DFT results

GGA-PBE gives the (010) face of VW$_2$N$_3$ (Amm2, orthorhombic) (film thickness 5.7 Å) a DOS within ~0.2 eV of E$_F$ of 0.628 states/eV per atom.

LDA predicts that a neutral Ga-on-Sb antisite in zinc-blende GaSb (F-43m) (32-atom cell, Ga-rich) (remark: doubtful: it includes the strain energy of another functional's geometry) has a defect formation enthalpy ΔH$_f$ of 0.52 eV.

revPBE+D3(BJ) predicts that the (11$\bar{2}$0) face of GaAlPSb (R3m, rhombohedral) (film thickness 8.2 Å) has an E$_{vac}$ − E$_{VBM}$ of 5.01 eV.

GGA-PBE gives the neutral rubidium self-interstitial (Rb$_{\mathrm{i}}$) in RbLuOS (R3m, rhombohedral) (supercell of 28 atoms) a maximum atomic displacement in the host lattice of 0.703 Å.